compound	space group	theory	remark	result
ScMn2B4	Immm	r2SCAN	-	volume 9.2 Å³/atom
MoTeSe	Pnma	r2SCAN	without LO-TO splitting	top optical phonon 323 cm-1
Tl2SiS3	P-1	r2SCAN	-	net moment 0.00 μB/atom
Pd3Sb	Fm-3m	r²SCAN, for the best-conducting or the mean polarisation	-	energy of the lowest plasmon for the best-conducting or the mean polarisation 17.20 eV
BeAlWN3	P3m1	HSE06	-	calculated least direct gap 2.27 eV
RuOsSi2	Fm-3m	r2SCAN	-	volume 12.5 Å³/atom
Li2RhAl	F-43m	r2SCAN	-	phonon-limited resistivity at 300 K 7.5 μΩ cm
YAlF6	R-3	r2SCAN	-	electronic permittivity 1.95; lowest optical vibration at Γ 79 cm⁻¹; highest vibration at Γ, with the longitudinal shift 713 cm⁻¹